Calculated properties

Crystal  Case  Theory  Remark  Impurity segregation energy with respect to a substitutional lattice site in bulk Al<sub>3</sub>Sc (negative if bound) [eV]
Mn_Al at the Σ5 (310)[001] STGB in L1₂ Al<sub>3</sub>Sc  Al substitutional site, 0.9 Å off the boundary plane, 1 solute/1.06 nm²  r2SCAN  not checked against measurements  -1.12